formula & space group & theory & remark & energy relative to the Ia-3 structure [meV/atom] \\
\hline
In$_2$O$_3$ (indium oxide) & Pnma & optB88-vdW & doubtful: it includes the strain energy of another functional's geometry & 208.3 \\